With PBEsol on HSE06 geometries, we obtain for the F_O-F_O complex in ordered Hf₀.₅Zr₀.₅O₂ (Pc) (polar orthorhombic phase, Hf and Zr in alternate (001) planes, charge +1, spin 1/2, on the O site with 1 Hf and 2 Zr at a mean 2.11 Å and the O site with 2 Hf and 1 Zr at a mean 2.11 Å, about C1 symmetry, nucleus: Zr with 7 O at 2.03 to 2.30 Å, 3.47 Å from the atom with the most spin) (remark: this charge is never the stable one) a N↑ − N↓ in the atom's Voronoi cell of 0.010 electrons. Calculations on a Re_Ti center in hexagonal TiB₂ (P6/mmm) with PBEsol on r2SCAN geometries (remark: not checked against measurements; may not be converged with the cell's size) yield a Re impurity formation energy, referenced to bulk Re and bulk Ti of 3.08 eV. With rev-vdW-DF2 on r2SCAN+rVV10 geometries, we obtain for the reaction Si-O + HCl → Si-Cl + H-O of one molecule with one Si-O bond in non-crystalline SiOₓ of composition x = 1.75 (Si₄₀O₇₀ cell) (at one 1.64 Å bond picked for a low product, with the attacked Si bonded to 3 O and 1 Si, and the leaving O to 2 Si at an angle of 139° to the bond) (remark: not checked against measurements; the glass is a bond-switching model) an E(pre-reaction complex) − E(empty glass) − E(free molecule) of 0.73 eV. With r2SCAN-D4//ωB97X-D3(BJ), we obtain for an intermediate of the gas-phase protolysis WH2Cp2 + PH3 → WH(PH2)Cp2 + H2 (singlet, whose only reacting bonds are the old W-H and the new W-P) (remark: not checked against measurements) an enthalpy relative to the separated reactants at 298 K of 150.5 kJ/mol. Calculations on Al on B's site in h-BN (P63/mmc) (net spin 0 μB at charge 0 and 1 μB at charge -1) with DD-r2SCAN (remark: one charge is never the lowest (negative U); such values missed their lab check) yield a vertical excitation energy from the defect level to the CBM, initial charge state -1 of 2.94 eV and a vertical emission energy for radiative capture of a hole by the defect in charge state -1 of 3.80 eV. With ωB97M-V//ωB97X-D3(BJ), we obtain for the gas-phase ligand exchange Ti(CH3)2Cp2 + AlCl3 → Ti(CH3)2CpCl + AlCpCl2 (remark: not checked against measurements; a lower saddle may exist) an enthalpy change at 298 K from the separated reactants to the singlet activated complex of step 1 of 2 of 22.5 kJ/mol. Calculations on the elementary step Ir(acac)3* → Ir(acac)2* + acac* on Ir(111) with 3.7 CO nm⁻² preadsorbed (1.61 nm² cell, acac: acetylacetonate) with harmonic transition-state theory on rev-vdW-DF2 (remark: this method missed its lab check on clean surfaces' barriers; DFT didn't follow the whole path; may be too fast, as any rise to the separated fragments isn't counted) yield a lg(k_fwd/s⁻¹) at 200 °C of -0.7, a lg(k_fwd/s⁻¹) at 300 °C of 1.8 and a lg(k_fwd/s⁻¹) at 400 °C of 3.5. With r2SCAN, we obtain for Hg-doped GaSb (F-43m, 5.5×10²⁰ cm⁻³, 3.12% of Ga sites substituted) (periodic array of neutral dopants, at the undoped r2SCAN+rVV10 lattice, no spin-orbit coupling) (remark: the same calculation in HSE06 missed its lab check) a Burstein–Moss shift ΔEBM (undoped host, rigid bands, same hole concentration) of 0.487 eV, a rigid-band optical mass of the undoped host at the same hole density of 0.320 m0 and an unscreened free-carrier plasma energy from rigid emptying of the undoped host's valence bands to the same hole concentration of 1.54 eV. With harmonic transition-state theory on rev-vdW-DF2, we obtain for the surface reaction N₂H₄* → NH₂NH* + H* over Ru(0001) at a chd coverage of 1.9 per nm² (1.59 nm² cell, chd: 1,3-cyclohexadiene) (remark: this method missed its lab check on clean surfaces' barriers; any barrier to entering the layer is left out) a log10 of the reactive sticking coefficient at 300 °C, neglecting site blocking by the layer of 0.0. With PBEsol, we obtain for a 4-atom Fe cluster on the bare AlN(101̄0) surface (lowest form found, unreacted with the surface) (remark: the same calculation in r2SCAN+rVV10 missed its lab check; the flat form isn't level) an island binding energy per atom with respect to well-separated adatoms (> 0 if bound) of 1.06 eV, an energy cost of splitting off one atom as an isolated adatom of 1.67 eV, an energy per atom relative to the bulk metal of 1.64 eV, a per-atom atomization energy of the supported cluster, to free atoms and the bare surface of 4.01 eV and a binding energy relative to separate adsorbed clusters of 2 and 2 atoms (positive if bound) of 1.18 eV. Calculations on the C_O-Zn_Al complex in α-Al₂O₃ (R3̄c) (charge +1, atom: C with 2 O at 1.56 to 1.57 Å, 1 Zn at 2.01 Å and 2 Al at 2.02 to 2.16 Å, part of the defect) with r2SCAN yield a ground-state Bader charge of C of -0.40 e. With rev-vdW-DF2, we obtain for the reaction TiCp2* → Ti(cyclo[CCHCHCHCH])(Cp)* + H* on Si/Ti-terminated C54-TiSi2(131) (axes a < b < c) (remark: this method missed its lab check; an adsorbate's ring lies on the surface, and has nearly left its metal) an activation energy (Ea) relative to the adsorbed reactant state of 0.88 eV.